- the reaction Al(CH3CH(CH2)CH3)3Cl* + Cu* → Al(CH3CH(CH2)CH3)2Cl* + Cu(CH3CH(CH2)CH3)* on Al/Cu-terminated θ-CuAl2(101): harmonic transition-state theory on optB88-vdW//rev-vdW-DF2 (remark: the same calculation in rev-vdW-DF2 missed its lab check on barriers; only an estimate, as no saddle converged) lg(kf/s⁻¹) at 200 °C, site-normalised, unit coverages 6.7, lg(kf/s⁻¹) at 300 °C, site-normalised, unit coverages 7.9, lg(kf/s⁻¹) at 400 °C, site-normalised, unit coverages 8.7
- amorphous 2:1:1 indium-gallium-zinc oxide, Ga atom (bonded to 4 O; 3.16 Å from the defect) at interstitial H (charge -1; as H on metal; nearest metals In at 1.8 Å, Ga at 1.9 Å, Ga at 2.7 Å, Ga at 3.2 Å and In at 3.2 Å): LAK on r2SCAN geometries (remark: such values missed their lab check; a learned potential made the glass; the structure isn't a minimum in HSE06; usually not the lowest form at this charge; includes a lasting rearrangement of the glass; the sign means little, as η is near 1) ⁷¹Ga quadrupole coupling constant (C_Q) -15.0 MHz